Computed values

A surface Al atom (bonded to 3 N, and to O of the adsorbate; 0.1 Å above the adsorbate-free surface's top heavy atom; one of 2 alike) beside reacted acetylacetone (enol) (split into C5H7O2 (on Al and N) and H (on N)) on clean (10$\bar{1}$0) surface of AlN (coverage 1.08 per nm²) was studied in HSE06 ΔSCF on r2SCAN+rVV10 geometries (remark: its lab check passed, but had no case like this; other products may be lower), where its core-level Al 2p3/2 binding-energy shift (relative to the substrate's own line) equals 0.51 eV.
1,2,4-triazole adsorbed on bare tungsten(110) (1.13 nm² cell) was studied in transition-state theory on optB88-vdW//r2SCAN+rVV10 (remark: not checked against measurements), where its Arrhenius activation energy of molecular desorption (250 °C) equals 2.04 eV, its log10 of the rate constant of molecular desorption in s⁻¹ (150 °C) equals -5.6, its log10 of the rate constant of molecular desorption in s⁻¹ (250 °C) equals -0.9, its log10 of the rate constant of molecular desorption in s⁻¹ (350 °C) equals 2.2 and its log10 of the rate constant of molecular desorption in s⁻¹ (450 °C) equals 4.5.
Hg on the Ga site in GaN (net spin 1 μB at charge 0 and 0 μB at charge -1) was studied in HISS (remark: such barriers missed their lab check, and real ones can be far lower), where its classical capture barrier from the configuration-coordinate curves (electron capture at charge 0) equals 1.93 eV and its Marcus capture barrier (hole capture at charge -1) equals 0.09 eV.
Within DD-RSH-CAM, H on Sb's site in AlSb (F-43m) is found to have a distance from the H atom to its nearest neighbour, Al (charge +2) of 1.62 Å, a displacement of the H atom from the lattice site (charge +2) of 0.89 Å, a distance from the H atom to its nearest neighbour, Al (charge 0) of 1.61 Å, a displacement of the H atom from the lattice site (charge 0) of 1.14 Å, a distance from the H atom to its nearest neighbour, Al (charge -2) of 1.68 Å and a displacement of the H atom from the lattice site (charge -2) of 1.34 Å.
the aqueous cleavage of the Sc-N bond of Sc(OH)2(H2O)-NHSc(OH)2(H2O) (a cluster model of ScN) by H2O2 (keeping its O-O bond) (3 further explicit waters, etchant at 1 mol/L, a path on which the metal first binds the new group) was studied in LC-ωPBE-D3(BJ)/SMD//B3LYP-D4 (remark: this method missed its lab check; includes the metal's uptake of water; the metal may hold too few waters; forms with a further bridge, which can be much lower, were left out), where its Gibbs energy of the product complex relative to the separated reactants (25 °C) equals -102.5 kJ/mol.
the gas-phase ligand exchange Ti(N(CH3)2)4 + BH3 → TiH(N(CH3)2)3 + BH2N(CH3)2 was studied in transition-state theory with Eckart tunneling on PW6B95-D3(BJ)//ωB97X-D3(BJ) (remark: not checked against measurements; in ωB97M-V at 300 °C it's limited by collisions, so only an upper bound; overstated, as the saddle lies below the reactants), where its log10 of the rate constant in cm³ molecule⁻¹ s⁻¹ (100 °C, high-pressure limit) equals -9.2, its log10 of the rate constant in cm³ molecule⁻¹ s⁻¹ (200 °C, high-pressure limit) equals -9.2, its log10 of the rate constant in cm³ molecule⁻¹ s⁻¹ (300 °C, high-pressure limit) equals -9.1 and its log10 of the rate constant in cm³ molecule⁻¹ s⁻¹ (400 °C, high-pressure limit) equals -9.1.
HCl adsorbed on 4H-SiC(000-1), with one H on each top C atom (coverage 1.02 per nm², intact) was studied in r2SCAN+rVV10, where its shortest nonbonded distance from adsorbate H to surface H equals 2.13 Å and its largest change in Cl-H bond length on adsorption equals 0.008 Å.
Ti on C's site in C (Fd-3m) (neutral) was studied in r2SCAN + T-matrix and Boltzmann transport (remark: this method missed its lab check), where its lattice thermal conductivity at 300 K (1e17 defects/cm³) equals 2320 W/(m K), its lattice thermal conductivity at 300 K (1e18 defects/cm³) equals 2150 W/(m K), its lattice thermal conductivity at 300 K (1e19 defects/cm³) equals 1420 W/(m K) and its lattice thermal conductivity at 300 K (1e20 defects/cm³) equals 544 W/(m K).
the gas-phase dissociative ionization e⁻ + BMe3(NCMe) → BMe2(NCMe)⁺ + CH3 + 2 e⁻ (NCMe: acetonitrile) was studied in PBE0-D3(BJ)//ωB97X-D3(BJ) (remark: not checked against measurements), where its thermochemical threshold energy at 0 K equals 8.30 eV.
Within r2SCAN+rVV10, a surface O atom (bonded to Si, and to Hf of the adsorbate; 0.4 Å below the adsorbate-free surface's top heavy atom; one of 2 alike) beside the adsorbed product of the step (O)2Hf(NEtMe)2* + H2O → (O)2Hf(NEtMe)(OH)* + HNEtMe (earlier: Hf(NEtMe)4 binds at O-H and loses NEtMe as HNEtMe, then the grafted group loses NEtMe as HNEtMe to another O-H) on non-crystalline SiO$_{2}$ carrying 4.1 OH per nm² of surface (coverage 0.69 per nm²) (remark: one small patch, and a learned potential made the glass; the surface is metastable, as it has a lower form; the product may have lower forms) is found to have a bond length O-Si of 1.60 Å and a bond length O-Hf (to the adsorbate) of 2.00 Å.
Within rev-vdW-DF2, the reaction Ti(CH3NCH2)(N(CH3)2)* → Ti(N(CH3)2)* + CH3NCH2* on Si-terminated C54-TiSi2(111) (remark: this method puts whole depositions too far uphill) is found to have a reaction energy (each species adsorbed separately) of -0.22 eV.
A surface Mo atom (bonded to H and 10 Mo, and to Si of the adsorbate; level with the adsorbate-free surface's top heavy atom; one of 3 alike) beside the adsorbed product of the step SiH2* → SiH* + H* (earlier: SiH4 dissociates at its bond to H, then the fragment gives H to the face) on clean (110) surface of molybdenum (coverage 0.89 per nm²) was studied in PBEsol ΔSCF on r2SCAN+rVV10 geometries (remark: its lab check passed, but had no case like this; the product may have lower forms), where its core-level Mo 3d5/2 binding energy (from the Fermi level, calibrated to one measured line) equals 227.67 eV and its core-level Mo 3d5/2 binding-energy shift (relative to the substrate's own line) equals -0.23 eV.
the gas-phase dissociative electron attachment e⁻ + Al(EtCp)Me → Al(EtCp) + CH3⁻ was studied in ωB97M-V//ωB97X-D3(BJ) (remark: not checked against measurements), where its thermochemical threshold energy at 0 K equals 0.91 eV.
Within scalar-relativistic r2SCAN, the Cu–Zr pair (neutral atoms, isolated) (lowest electronic state found) is found to have an energy of the next electron configuration found above the lowest (1.3 Å apart) of 0.31 eV, an energy of the next electron configuration found above the lowest (1.4 Å apart) of 0.20 eV, an energy of the next electron configuration found above the lowest (1.5 Å apart) of 0.24 eV, an energy of the next electron configuration found above the lowest (1.6 Å apart) of 0.24 eV, an energy of the next electron configuration found above the lowest (1.8 Å apart) of 0.03 eV and an energy of the next electron configuration found above the lowest (2 Å apart) of 0.02 eV.
the (413) twin interface in C11b-type WSi$_{2}$ was studied in PBEsol (remark: not checked against measurements), where its work of separation equals 3.59 J/m².
HfCl$_{4}$ + SiHCl$_{3}$ → Hf(SiCl$_{3}$)Cl$_{3}$ + HCl (silylation, gas phase) was studied in ωB97X-D3(BJ), where its Hf-Si distance (new bond in the first product) equals 2.65 Å, its Hf-Si Mayer bond order (new bond in the first product) equals 0.76, its Hirshfeld charge on the Hf in the first product equals 0.53 e, its H-Cl distance (new bond in the second product) equals 1.28 Å and its H-Cl Mayer bond order (new bond in the second product) equals 0.99.
Within r2SCAN-D4//ωB97X-D3(BJ), the gas-phase dissociative ionization e⁻ + Mo(CO)4(NMe3) → Mo(CO)3(NMe3)⁺ + CO + 2 e⁻ (remark: not checked against measurements) is found to have a thermochemical threshold energy at 0 K of 8.74 eV.
Within harmonic transition-state theory on rev-vdW-DF2, the formation of MoO(NH$_{2}$)* and HCl* from MoO(NH$_{2}$)Cl* and H* on the (001) facet of β-Mo$_{2}$N terminated by both molybdenum and nitrogen (remark: this method missed its lab check on barriers; only an estimate, as no saddle converged) is found to have a log10 of the forward rate constant in s⁻¹ (200 °C, per site at unit coverages) of -23.8, a log10 of the forward rate constant in s⁻¹ (300 °C, per site at unit coverages) of -17.2, a log10 of the forward rate constant in s⁻¹ (400 °C, per site at unit coverages) of -12.7 and a log10 of the backward rate constant in s⁻¹ (300 °C, per site at unit coverages) of -2.9.
the Co–Rb pair (neutral atoms, isolated) (lowest electronic state found, relative to the separate atoms) was studied in scalar-relativistic ωB97M-V (remark: not checked against measurements), where its interaction energy (2 Å apart) equals 1.265 eV, its interaction energy (2.2 Å apart) equals 0.281 eV and its interaction energy (2.4 Å apart) equals -0.313 eV.
Within PBE0-D3(BJ)//ωB97X-D3(BJ), the dissociation of an isolated CF$_{3}$SO$_{3}$H molecule into CF$_{2}$SO$_{2}$OH and F⁻ upon capture of a free electron (parent molecule: trifluoromethanesulfonic acid) (remark: not checked against measurements) is found to have a thermochemical threshold energy at 0 K of 1.84 eV.
Within HSE06, Nb on the In site in InAs (remark: spin-orbit coupling matters here, and is left out; less sure for a partly filled d or f shell; a charge may not be stable; this method missed its lab check) is found to have a transition level above valence band (+2/+1) of 0.03 eV and a transition level below conduction band (+2/+1) of 0.40 eV.
the gas-phase abstraction reaction of H atoms with Si$_{2}$H$_{6}$ to give SiH$_{3}$SiH$_{2}$ and H$_{2}$ was studied in PW6B95-D3(BJ)//ωB97X-D3(BJ), where its reaction enthalpy at 298 K equals -62.6 kJ/mol.
Within RPBE + Boltzmann transport, B2 PdAl (Pm-3m) (remark: the same calculation in r2SCAN missed its lab check) is found to have an electron mean free path at 295 K, as ρλ over the phonon-limited resistivity of 9.89 nm and a current-weighted electron mean free path at 295 K of 12.7 nm.
Within r2SCAN with HSE06 band edges, Ag on the Si site in ordered Ge$_{0.25}$Si$_{0.75}$ (P$\bar{4}$m2, No. 115) (an ordered alloy, on the 2g site with 2 Si + 2 Ge neighbours at a mean 2.38 Å) (remark: less sure for a partly filled d or f shell; this method missed its lab check) is found to have a transition level above valence band (0/-1) of 0.65 eV and a transition level below conduction band (0/-1) of 0.28 eV.
the hcp Re(0001)–hcp Ru(0001) contact (listed from the bottom up, strained by up to 1%, close-packed rows parallel) was studied in r2SCAN + Landauer transport (remark: this method missed its lab check; an idealized interface; may not be converged), where its specific resistance equals 0.445 fΩ m², its mean electron reflection probability (incident from the lower Re) equals 40.0 %, its mean electron reflection probability (incident from the upper Ru) equals 43.3 % and its Landauer conductance per area equals 0.9357 ×10¹⁵ S/m².
Ge on the Al site in corundum (Al$_{2}$O$_{3}$) (charge -2, spin 1/2, about C3 symmetry) was studied in DD-PBE0 on HSE06 geometries (remark: this charge is never the stable one), where its net spin on all the Al atoms equals 0.08 electrons, its net spin on all the Ge atoms equals 0.56 electrons and its net spin on all the O atoms equals 0.36 electrons.
Within rev-vdW-DF2, BF adsorbed on the Rh(211) surface (remark: this method missed its lab check) is found to have a formation energy (against BH3(g), HF(g) and H2(g)) of -3.38 eV.
Within r2SCAN+rVV10, a free-standing (101) film of 2 cation layers cut from anatase (I41/amd) TiO2 (bare) (remark: the same calculation in HSE06 missed its lab check; the k-mesh can miss a band edge) is found to have an ionisation energy (from the bulk band edge, mean of both faces) of 7.53 eV.
Within HSE06 on r2SCAN geometries, an In atom (neighbours O at 2.01, 2.05, 2.10, 2.15, 2.40 and 2.63 Å; nearest metal Ga at 2.94 Å; 3.39 Å from the defect) at interstitial H (charge +1; as a hydroxyl; nearest metals Zn at 2.4 Å, Ga at 2.5 Å, In at 2.6 Å, In at 2.9 Å and Ga at 3.0 Å) in In-Ga-Zn oxide (amorphous, 3:2:1 metal atomic ratio) (remark: such values missed their lab check, which had only other elements; a learned potential made the glass) is found to have a quadrupole coupling C_Q of ¹¹⁵In of -311 MHz and a field-gradient asymmetry η of 0.34.
Within PBEsol, a single Si atom adsorbed on Ta(110) (remark: not checked against measurements) is found to have an adsorption energy from the free atom (negative if bound) of -5.771 eV.
the reaction Ir(acac)(CO)2* + H* → Ir(CO)2* + Hacac* on Al/Ir-terminated IrAl(110) (Hacac: acetylacetone (enol), acac: acetylacetonate) was studied in r2SCAN+rVV10//rev-vdW-DF2 (remark: the same calculation in rev-vdW-DF2 missed its lab check; the saddle is only one stage's, and another may be higher; DFT didn't follow the whole path), where its activation barrier from the separately adsorbed reactants equals 1.51 eV.
tetragonal (P42/nmc) HfO2 with Y on 12.5% of the cation sites and compensating vacancies on 3.12% of the O sites, with the dopants filling adjacent cation planes in turn, normal to the polar phase's a axis (stress-free, Hf28Y4O62 cell) was studied in r2SCAN+rVV10 (remark: the tetragonal cell is distorted, and is tetragonal only on average), where its density equals 9.839 g/cm³ and its effective polar phonon frequency equals 241 cm-1.